Computed values

solid Al(CH2SiMe3)3 (CH2SiMe3 has SMILES C[Si](C)(C)[CH2-]), molecular crystal, space group P-1, 2 formula units per primitive cell, hypothetical packing copied from the In analogue | rev-vdW-DF2 | ρ_calc 1.073 g cm⁻³
anatase titanium(IV) oxide (space group I4₁/amd, tetragonal), Ge substitutional on Ti | DD-RSH-CAM | zero-phonon energy for electron capture at a centre of charge +1 3.24 eV | Franck–Condon shift for electron capture at charge +1 1.65 eV | mean phonon energy ħω for electron capture at q = +1 59 meV | lower-bound Huang-Rhys factor for capture of an electron by the defect with charge +1 28.1 | classical barrier for nonradiative electron capture in the +1 charge state 0.38 eV | emission peak energy for radiative electron capture in charge state +1 1.59 eV
reaction Al(MeCp)I* → Al(MeCp)* + I* on Al/Sc-terminated Al3Sc(111) | harmonic transition-state theory on RPBE//rev-vdW-DF2 (remark: an adsorbate has partly split) | log10 k_fwd (s⁻¹) at 200 °C 12.4 | log10 k_fwd (s⁻¹) at 300 °C 12.4 | log10 k_fwd (s⁻¹) at 400 °C 12.4
4H-carborundum, Al substitutional on C, in its lowest form at each charge | DFT (r2SCAN) (remark: the same atoms are lower as another defect; the spin is unsure; not checked against measurements) | ΔV_rel (q = +1, EF = EV) 17.3 Å³ | defect relaxation volume in charge state +1 at EF = E_CBM 17.7 Å³ | dΔE_f/dε for (001) in-plane biaxial strain (positive in tension), q = +1, εF = 0 at the VBM -384 meV/% | dE^f/dε under [100] uniaxial tension, charge state +1, EF = EV -153 meV/%
(111)-oriented CoSi₂ with a bare surface ending in the atomic planes Si, Co, Si, B atom (in B2H5; bonded to 4 H and B) of reacted B2H6 (split into B2H5 (on Co and Si) and H (on Co)), coverage 0.91 per nm² | PBEsol ΔSCF on r2SCAN+rVV10 geometries (remark: its lab check passed, but had no case like this; other products may be lower) | B 1s XPS peak position on a Fermi-referenced binding-energy scale calibrated with one measured line 189.57 eV
amorphous Ga-Zn oxide (Ga:Zn = 1:5), O atom (bonded to 1 Ga and 2 Zn; 3.93 Å from the defect) at interstitial H (charge +1; as a hydroxyl; nearest metals Zn at 2.4 Å, Zn at 2.4 Å, Zn at 2.6 Å, Zn at 2.8 Å and Zn at 2.8 Å) | DFT (r2SCAN) (remark: such values missed their lab check; a learned potential made the glass; includes a lasting rearrangement of the glass) | C_Q(¹⁷O) 5.33 MHz | electric-field-gradient (EFG) asymmetry η 0.24
alpha-Al2O3 (space group R-3c), interstitial Ir, net spin 0 μB at charge -1 and 1 μB at charge -2 | HISS (remark: the same atoms are lower as another defect; such values missed their lab check) | lattice relaxation energy in charge state -1, starting from the relaxed structure of charge state -2 2.90 eV
2H-MoSe2 (P63/mmc) with Ta on 2% of the Mo sites (3.2×10²⁰ cm⁻³), bulk layered crystal, periodic array of neutral dopants, at the undoped r2SCAN+rVV10 lattice, no spin-orbit coupling | r2SCAN on r2SCAN+rVV10 geometries (remark: not checked against measurements) | free-hole density normalized to the dopant density (p/N_dop) 1